GGA-PBEsol gives the band of the bend of H bonded to two Si (one mode per cell) at the reacting site after the step SiH2Cl* → SiH* + HCl(g) (at two bonded surface atoms (Si-SiH2Cl and Si-H)) on otherwise hydrogen-covered silicon (110) face (computational cell 1.3 nm² in area) (remark: not checked against measurements; the product may have lower forms; rough, from few k-points) an infrared intensity (per cell, summed over both in-plane directions) of 1000 km/mol.

r²SCAN+rVV10 predicts that the band of the Si-O stretch of OH bonded to Si (mixed with the motion of the slab's own bonds; the lower in wavenumber of 2 such; one mode per cell) at the reacting site after the step O-H* + Hf(MeCp)2Me(OMe) → O-Hf(MeCp)2(OMe)* + CH4 on α-cristobalite SiO2(101) surface with 4.9 single silanol groups per nm² (computational cell 1.6 nm² in area) (remark: not checked against measurements; the product may have lower forms) has an infrared intensity (per cell, field normal to the surface) of 72 km/mol.